Simulation summary

Task: estimate the optB88-vdW//r2SCAN+rVV10 result for the reaction [C4H9S]* + MoO2(acac)2 → acac* + [C4H9S]MoO2(acac) (MoO2(acac)2 = bis(acetylacetonato)dioxomolybdenum) at a full inhibitor layer of butanethiol (bound by BuSH → C4H9S* + ½ H2; 5.6 per nm²), less one molecule per cell, on bare TiN(100) (1.78 nm² cell) (remark: not checked against measurements; a higher saddle may lie on the way; a structure isn't fully relaxed; from a constrained structure, not a true saddle; its electronic state is in doubt; the reference layer relaxed to a lower form).
Answer: activation barrier (from the adsorbed state) 3.33 eV

Task: estimate the rev-vdW-DF2//r2SCAN+rVV10 result for the reaction C4H9S* → C4H8 + S* + H* at a full inhibitor layer of butanethiol (bound by BuSH → C4H9S* + H*; 0.8 per nm²) on HfO2 (amorphous, bare surface) (cell footprint 1.19 nm²) (remark: r2SCAN+rVV10 missed its lab check on layers' densities and losses; one patch of a glass that a learned potential made).
Answer: activation barrier 2.31 eV, reaction energy (to the adsorbed products) 0.76 eV, reaction energy (to the separated products) 1.25 eV and desorption energy of the gaseous product 0.49 eV